Formula & Space group & System & Method & Remark & Result \\
\hline
SnTaS$_{2}$Se$_{2}$ & P-3m1 & neutral Sn-on-Ta antisite (SnTa), pure-element reservoirs, 24-atom supercell & MACE-MPA-0 (machine-learned potential) & doubtful: it includes the strain energy of another functional's geometry & formation energy 1.78 eV \\
LaNbO$_{4}$ (lanthanum niobate) & P2/c & (010) surface, 11.3 Å thin film & HSEsol+SOC & - & ionization energy 7.86 eV \\
PrTeCl & P4/nmm & (100) surface, 4.4 Å film & PBEsol+SOC & - & surface energy 0.30 J/m2 \\
Zr$_{7}$HfC$_{4}$N & R3m & - & HSE06 & - & volume 15.6 Å³/atom \\
Bi$_{2}$UY & P4/mmm & - & HSE06 & - & calculated band gap 0.00 eV \\
BaAl2Po4 & I422 & - & LDA & - & hole mass (harmonic mean over directions) 0.189 m_e \\
ZrCu$_{2}$F$_{8}$ & I422 & - & HSE06 & doubtful: two programs disagree under PBEsol & calculated band gap 5.14 eV \\
IrMg$_{2}$Ca & Cmcm & (010) surface, 10.2 Å thin film & HSE06 & - & work function 2.56 eV \\
ordered Sn$_{0.125}$Ge$_{0.875}$ & Imm2 & neutral Ge-on-Sn antisite (GeSn), Ge-rich limit, 32-atom supercell & r2SCAN & - & formation energy 0.16 eV \\
GaVO$_{2}$ & R-3m & - & PBEsol & without LO-TO splitting & highest zone-center phonon frequency 607 cm-1 \\
VCuGa2 & P4/mmm & neutral V-on-Ga antisite, 32-atom cell, from the pure elements & LDA & doubtful: it includes the strain energy of another functional's geometry & formation energy 0.64 eV \\
orthorhombic lanthanum yttrium oxide & Pnma & Ca substituting for Y (CaY), 1/8 substitution & PBEsol & - & net spin moment of the cell 0.943 μB; largest spin moment on one atom 0.067 μB \\
MgCdS2 & R3m & neutral Cd vacancy (site 1 of 2), 32-atom cell & PBEsol & doubtful: the moment doesn't fit the electron count, so bands are partly filled on this k-mesh & calculated widest gap near the Fermi level 1.774 eV; calculated gap between filled and empty levels 0.000 eV \\
GaTi$_{5}$Sb$_{2}$ & I4/mcm & (101) surface, 11.5 Å thin film & PET-OMat-S (machine-learned potential) & - & surface energy 1.41 J/m2 \\
ZnPdZrMg & F-43m & - & PBEsol & - & bulk modulus 114 GPa \\
SnZn$_{5}$Sc$_{6}$ & Cmmm & (010) surface, 7.1 Å thin film & r2SCAN & - & mean distance to the nearest neighbour 2.883 Å; distance between the film's outermost nuclei 4.891 Å; shortest distance between two atoms 2.831 Å \\
Sn$_{2}$S$_{3}$ (tin sesquisulfide) & - & neutral Sn vacancy (VSn) (6-fold site) in a sheet, S-rich limit, 30-atom supercell & MACE-MPA-0 (machine-learned potential) & - & formation energy 1.09 eV \\
Zr$_{3}$N$_{2}$ & R-3c & - & SCAN & - & density of states within about 0.4 eV of the Fermi level 0.471 states/eV per atom \\
Be2CdSe3 & Fdd2 & - & HSE06 & - & formation energy -0.82 eV/atom \\
Sr2Zn3InAl4 & C222 & - & BEEF-vdW & - & density of states within about 0.4 eV of the Fermi level 0.330 states/eV per atom \\
Al$_{4}$BaSe$_{7}$ & Pc & neutral Se self-interstitial (Se$_{\mathrm{i}}$), pure-element reservoirs, 24-atom supercell & r2SCAN & - & formation energy 1.47 eV \\
2H-tungsten diselenide & - & Rh substituting for W (RhW), 12.5% Rh substitution & PBEsol+DMFT & - & largest lasting moment of a d shell in the paramagnet 0.119 μB; largest instantaneous moment of a d shell 1.287 μB \\
ZnAgMg$_{2}$Ba & I4mm & Au substituting for Ag (AuAg), 1/9 substitution & HISS & - & density of states within about 0.4 eV of the Fermi level 0.564 states/eV per atom \\
VPt4Pd2 & C2/m & neutral V-on-Pd antisite, 28-atom cell & HSE06 & - & density of states within about 0.4 eV of the Fermi level 0.699 states/eV per atom \\